{"compound": "InGaZnO4 quenched into the amorphous state at 3 K ps⁻¹", "system": "O atom (neighbours Ga at 1.98 Å (which has 5 O), In at 2.16 Å (4 O), In at 2.22 Å (6 O), In at 2.32 Å (6 O)), defect-free, quenched sample 2, rearranged to a lower form, 1 eV broadening, energy scale calibrated to ZnO's measured peak", "method": "r2SCAN with a full core hole", "remark": "such values missed their lab check; a learned potential made the glass", "onset of the O K-edge absorption (where the cross-section reaches 0.25 Mb) [eV]": 531.97, "centroid of the O K-edge absorption (over 528 to 548 eV) [eV]": 538.06, "peak energy of the O K-edge absorption (1st of 3 peaks) [eV]": 533.5, "peak energy of the O K-edge absorption (2nd of 3 peaks) [eV]": 535.2, "peak energy of the O K-edge absorption (3rd of 3 peaks) [eV]": 537.4}